{"compound": "D019 Ir3W", "system": "(0001) surface plane, 8.8 Å slab", "method": "MACE-MPA-0 (machine-learned potential)", "specific surface energy [J/m2]": 2.50}
{"compound": "ordered Ge0.9Si0.1", "space_group": "Cm", "system": "neutral Ge monovacancy (site 5 of 9), Si-rich limit, 30-atom supercell", "method": "LDA", "remark": "doubtful", "formation energy [eV]": 2.08}
{"compound": "ordered Hf0.5Ti0.5Si2", "space_group": "Amm2", "method": "PBE", "cell volume per atom [Å³/atom]": 15.4}
{"compound": "Al8CoLu2", "space_group": "Cmmm", "system": "Ti substituting for Lu, 1 in every 6 substituted", "method": "PBE", "DOS within ~0.4 eV of EF [states/eV per atom]": 0.324}